the transition state of the gas-phase ligand exchange SnCl2 + BBr3 → SnBrCl + BBr2Cl, singlet path, step 1 of 2 | ωB97X-D3(BJ) | interatomic distance R(Sn-Cl) for the bond cleaved during the reaction: 2.43 Å | MBO(Sn–Cl) for the bond broken during the reaction: 0.79 | interatomic distance R(B-Br) for the bond cleaved during the reaction: 1.95 Å | MBO(B–Br) for the bond broken during the reaction: 1.14 | d(Sn–Br) for the bond formed by the reaction: 2.95 Å | Mayer bond order of the Sn–Br bond formed in the reaction: 0.31
vapor-phase ligand metathesis of SnHCl3 with BH3 giving SnH2Cl2 and BH2Cl | ωB97X-D3(BJ) | length of the first reactant's tin–chlorine bond undergoing reaction: 2.29 Å | Sn–Cl Mayer bond order in the first reactant (reacting bond): 1.01 | Hirshfeld charge of Sn in the first reactant: 0.55 e | R_B–H (reacting bond in reactant 2): 1.20 Å | Mayer bond order (MBO) of the reactive B–H bond in the second reactant: 0.98 | Hirshfeld charge on B in the second reactant: 0.18 e